Compound	Symmetry	Method	Result
Sr3Zn4Sn4	Immm	r²SCAN	electrons per atom (filled shells, Zn 3d) 10; band centre from the Fermi level (filled shells, Zn 3d) -7.76 eV; electrons per atom (filled shells, Sn 5s) 1.7; band centre from the Fermi level (filled shells, Sn 5s) -7.74 eV; electrons per atom (filled shells, Sn 5p) 4.0; band centre from the Fermi level (filled shells, Sn 5p) -2.48 eV
La6TeSe2S3	C2/m	r²SCAN+rVV10	elastic constant (C46) -14.3 GPa
tetragonal AgCu₃Pd₂	P4/mmm, tetragonal	r²SCAN	bulk modulus 155 GPa
ScRuIr2B	P4/mmm	r²SCAN	states at the Fermi level 0.27 per eV per atom
cubic AlMnRuV	F-43m, cubic	r²SCAN + SOC	spin magnetisation 0.23 T
Ba4SbTe2	I41/amd	r²SCAN+rVV10	resistivity times mean free path along worst axis 235 ×10⁻¹⁶ Ω m²; spin polarisation of current 46 %
trigonal Bi₂CsRbSn₂	P3m1, trigonal	r²SCAN shifted to the HSE06 gap + SOC	refractive index at long wavelengths 4.21; electronic permittivity 17.7; refractive index at 589 nm 3.67; birefringence at long wavelengths 0.882; birefringence at 589 nm 0.822; onset of direct absorption at 1 per μm 0.26 eV
trigonal LuO₈RbSe₂	P-3, trigonal	HSE06	calculated band gap 6.10 eV
monoclinic Cl₅CsCuSc	C2/c, monoclinic	r²SCAN + SOC	r2SCAN gap with the coupling 1.64 eV
Heusler Pd2TiSn	Fm-3m	r²SCAN	volume 16.5 Å³/atom
rhombohedral Ba₃FeO₄	R-3c, rhombohedral	r²SCAN+U	volume 18.8 Å³/atom
Sc2CuAl9	P4/mmm	r²SCAN	energy of formation -0.30 eV/atom